| Formula | Space group | Theory | Remark | Formation energy from the elements [eV atom⁻¹] |
|---|---|---|---|---|
| Ru2MoSi | P4/mmm, #123 | DFT-PBEsol | - | -0.40 |
| Ta3GeC | Cmcm, #63 | PET-OMAD-S (machine-learned potential) | - | -0.59 |
| TaTi2WC4 | R3m, #160 | r2SCAN+SOC | doubtful: it includes the strain energy of another functional's geometry | -0.70 |
| PbBi2CdO6 | R3, #146 | DFT (LDA) | - | -1.20 |
| ScNaCs2H6 | Fm-3m, #225 | DFT-r2SCAN | - | -0.39 |
| Rh2LaB2C | I4/mmm, #139 | MACE-MPA-0 (machine-learned potential) | - | -0.65 |
| SnNb2S3Se3 | P3m1, #156 | optB88-vdW | doubtful: it includes the strain energy of another functional's geometry | -0.74 |
| Ti3Si5 | P-62m, #189 | DFT-PBEsol | - | -0.53 |
| WTi | Pmm2, #25 | rev-vdW-DF2 | doubtful: it includes the strain energy of another functional's geometry | 0.05 |
| V2ZrScSb2 | I4mm, #107 | DFT-HSE06 | - | -0.65 |
| Ti2ZrN3 | P4/nmm, #129 | PET-OMat-S (machine-learned potential) | - | -1.74 |
| Cd2SnSe3S | Cm | DFT-PBEsol | - | -0.46 |